TASK on r²SCAN geometries predicts that Zn2SnO4 (P4122) with Ta on 6.25% of the Sn sites (7.7×10²⁰ cm⁻³) (periodic array of neutral dopants, at the undoped r2SCAN lattice, no spin-orbit coupling) (remark: the same calculation in HSE06 missed its lab check) has a calculated change in E_g on adding as many electrons to the undoped host in jellium of -0.028 eV, a blue shift of the absorption edge of the undoped host at the same electron concentration in jellium of 0.858 eV, a Drude effective mass of the pure host with as many conduction electrons on a homogeneous positive background of 0.414 m_0 and an intraband plasma frequency of the pure host at equal electron doping with a homogeneous neutralizing background of 1.60 eV.
DFT (r2SCAN) gives BAs (F-43m) with Si on 3.12% of the B sites (1.1×10²¹ cm⁻³) (periodic array of neutral dopants, at the undoped r2SCAN lattice, no spin-orbit coupling) (remark: the same calculation in HSE06 missed its lab check) a calculated change in E_g on adding as many electrons to the undoped host in jellium of -0.010 eV, a Drude effective mass of the pure host with as many conduction electrons on a homogeneous positive background of 0.372 m_0 and an intraband plasma frequency of the pure host at equal electron doping with a homogeneous neutralizing background of 2.06 eV.